First-principles data

substitutional Si at the Rh site of the Σ5 (310)[001] symmetric tilt grain boundary in CsCl-type RhAl, one impurity atom per 0.84 nm² by RPBE (remark: not checked against measurements; the solute relaxes over 1 Å off that site) → segregation energy from a substitutional site in bulk RhAl (negative if bound) (most stable site) -2.28 eV